Task: estimate the HSE06 under pressure (with r2SCAN's cells and pressures) result for InAsSe (Pnma).
Answer: least direct HSE06 gap's slope with the logarithm of the volume 1.41 eV